Calculated properties

Crystal, Space group, System, Theory, Remark, Isotropic ¹⁷⁷Hf hyperfine coupling a [MHz], Axial ¹⁷⁷Hf hyperfine coupling b (A∥ = a + 2b) [MHz]
monoclinic hafnia, P21/c, "aluminum substitutional on hafnium, charge +1, spin 1, about C1 symmetry, nucleus: Hf with 7 O at 2.03 to 2.25 Å, 2.25 Å from the atom with the most spin", PBEsol on HSE06 geometries, "a lower, rearranged state exists; the isotropic part lacks core polarization", -11.4, -0.39
zircon-type hafnium orthosilicate, -, "oxygen divacancy, charge -1, spin 1/2, about C1 symmetry, nucleus: Hf with 7 O at 2.11 to 2.28 Å, 3.49 Å from the atom with the most spin", r²SCAN on HSE06 geometries, "hardly checked against measurements for such a metal; this charge is never the stable one; the orbital term is left out, and may be large; the isotropic part lacks core polarization", 44.1, 4.72
ordered Hf0.5Zr0.5O2, Pc, "oxygen–hafnium divacancy, polar orthorhombic phase, Hf and Zr in alternate (001) planes, charge -1, spin 1/2, on the O site with 2 Hf and 1 Zr at a mean 2.11 Å, about C1 symmetry, nucleus: Hf with 7 O at 2.06 to 2.25 Å, 3.82 Å from the atom with the most spin", HSE06, this charge is never the stable one; the isotropic part lacks core polarization, -5.41, 1.25